When the reaction of adsorbed Al(CH3)3 with adsorbed MoOCl3 to form adsorbed Al(CH3)3Cl and MoOCl2 on Mo(110) is calculated with rev-vdW-DF2 (remark: this method puts whole depositions too far uphill; a pose with a barely broken bond is lower), the reaction energy at infinite separation of the adsorbed species is 0.84 eV.
We ran rev-vdW-DF2//r²SCAN+rVV10 on the reaction [C5H7O2]* + CoCp(CO)2 → [C5H7O2]Co(C5H5)(CO)* + CO (CoCp(CO)2 = dicarbonyl(cyclopentadienyl)cobalt) at a full inhibitor layer of acetylacetone (enol) (bound by Hacac → C5H7O2* + ½ H2; 2.5 per nm²) on bare Ru(0001) (1.57 nm² cell) (remark: not checked against measurements) and found that its reaction energy to the adsorbed products, relative to the separated reactants is 1.57 eV and its overall reaction energy, separated reactants to separated products is 1.69 eV.